Simulation summary

* Ti₅Se₆Te₄ in P3̄m1, no. 164: HISS calculated band gap 0.00 eV
* C₇H₅IO₂ in P2₁, no. 4: HSE06+D3 calculated band gap 3.19 eV
* Ga₄B₃P₇ in Imm2, no. 44: HSE06 calculated band gap 1.40 eV
* SbInPAs in R3m: HSEsol calculated band gap 0.00 eV
* Ti₂Ir₂CoCuAl₂ in P4̄m2, no. 115, spins up-up-down: HSE06 calculated band gap 0.00 eV
* HfTi₂C₂ in P3m1, no. 156, at 10 GPa: HSE06 calculated band gap 0.00 eV
* BiSe₂ in P1̄, no. 2, at 1 GPa: HSE06+D3(BJ) calculated band gap 0.82 eV
* C16H8F2N2S2 in P21/c: HSE06+D3(BJ) calculated band gap 0.85 eV
* BeCaO2 in I-42d: HSE06 calculated band gap 6.70 eV
* SnSb₂Te₄ in R3̄m, no. 166, -1.5% uniaxial strain along [1-100]: r²SCAN+rVV10 calculated band gap 0.35 eV
* La₂TiZnAs₂O₂ in P4̄m2, no. 115, -1.5% uniaxial strain along [100]: HSE06 calculated band gap 0.00 eV
* GaAl₄N₅ in I4̄, no. 82, +3% uniaxial strain along [110]: DD-r²SCANH calculated band gap 5.19 eV
* Ta₄FeCu₃ in P4/mmm, no. 123: PBEsol+DMFT calculated band gap 0.00 eV
* Mn₂Ir₃Ge in P3̄m1, no. 164, at 6 GPa: HSE06 calculated band gap 0.00 eV
* BaSbAsO6 in P-31m: AM05 calculated band gap 2.94 eV
* CdCN₂ in R3̄m, no. 166, +2.4% shear strain between [11-20] and [0001]: TASK calculated band gap 3.45 eV